Simulation summary

C14H13CoNO7 in P-1 / r2SCAN+rVV10 / modulus of rigidity (G) 6.4 GPa / modulus of elasticity 17.4 GPa / Poisson's ratio (μ) 0.35 / mass density 1.88 g cm⁻³ / hydrostatic bulk modulus 17.3 GPa / universal elastic anisotropy index 13
filled skutterudite SrRu4Sb12 / r2SCAN meta-GGA / modulus of rigidity (G) 52.4 GPa / modulus of elasticity 134 GPa / Poisson's ratio (μ) 0.28 / mass density 7.92 g cm⁻³ / hydrostatic bulk modulus 101 GPa / universal elastic anisotropy index 0.30
witherite (BaCO3) / r2SCAN meta-GGA / modulus of rigidity (G) 23.4 GPa / modulus of elasticity 61.3 GPa / Poisson's ratio (μ) 0.31 / mass density 4.29 g cm⁻³ / hydrostatic bulk modulus 49.8 GPa / universal elastic anisotropy index 0.67; vs experiment: density 4.3 g/cm³ (288 K), bulk modulus 50 GPa (witherite, isothermal, pressure derivative assumed 4, DAC compression)
Rb4Ge3B6O17 in Cc / r2SCAN meta-GGA / modulus of rigidity (G) 29.1 GPa / modulus of elasticity 71.3 GPa / Poisson's ratio (μ) 0.22 / mass density 3.66 g cm⁻³ / hydrostatic bulk modulus 42.6 GPa / universal elastic anisotropy index 0.61